Calculated properties

crystal	system	method	remark	net growth per cycle (GPC) of Nb at 100 °C [atoms/nm²]	net growth per cycle (GPC) of Si at 100 °C [atoms/nm²]
NbSi2 thermal ALD with alternating NbCl5 and SiH3N(CH3)2 pulses, NbCl5 first, on Si-terminated NbSi2(10-12)	doses: 10 Pa for 2 s then 100 Pa for 10 s, with 5 s purges	a mean-field microkinetic model on rev-vdW-DF2 (worse than guessing on published processes)	this model missed its lab check; some by-products' volatility is assumed; saturation is unsure, as dense layers rebuild the surface; no growth of NbSi2, with solid NbC favoured; that may be false, as this functional puts deposition too far uphill; not yet steady	0.00	0.018